Calculated properties

## second intermediate in the aqueous cleavage of the Ge-Ge bond of GeH(GeH3)(OH)-GeH3 (a cluster model of germanium) by HF with H3O⁺, 3 further explicit waters, etchant at 1 mol/L, its parts already together, associative path; at this point: with the bond broken and a new group on the center
ωB97M-V/SMD//B3LYP-D4 results
IAO atomic charge at the Ge centre: 1.07 e
IAO charge on the leaving Ge: -0.24 e
Wiberg bond index of the newly formed Ge–F bond: 0.56

## first intermediate of aqueous H2O2-driven oxidation of the Ge-Si bond of Ge(OH)F2-SiH3, a SiGe cluster model, 3 further explicit waters, etchant at 1 mol/L, multistep oxidation; at this point: with the bond broken and nothing in its place
ωB97M-V/SMD//B3LYP-D4 results
IAO atomic charge at the Ge centre: 0.95 e
IAO charge on the leaving Si: 1.02 e

## second transition state for hydrolysis of the Ge–Si bond in the SiGe cluster model Ge(SiH3)(OH)2-SiH3 in water, 6 further explicit waters, in pure water, direct path with no adduct; at this point: 2 H transfers
ωB97M-V/SMD//B3LYP-D4 results
IAO atomic charge at the Ge centre: 1.32 e
IAO charge on the leaving Si: -0.27 e